First-principles data

Si adatom on freestanding monolayer 1T-SnS2; r2SCAN+rVV10 (remark: depends on the cell's size; the same atoms are lower as another defect; not checked against measurements); binding energy of the free neutral atom to the sheet (positive if bound): 2.93 eV
single Ti adatom on a free-standing 2H MoS2 monolayer with 2% in-plane biaxial compression; rev-vdW-DF2 (remark: the same atoms are lower as another defect; not checked against measurements); binding energy of the free neutral atom to the sheet (positive if bound): 2.68 eV
an adatom of Ti on free-standing monolayer WSe2 (2H) under 4% biaxial tension; rev-vdW-DF2 (remark: depends on the cell's size; the same atoms are lower as another defect; not checked against measurements); binding energy of the free neutral atom to the sheet (positive if bound): 2.11 eV